Simulation summary

Rb2TlLuBr6 (Fm-3m) was studied in HSE06, where its calculated band-gap energy equals 4.36 eV.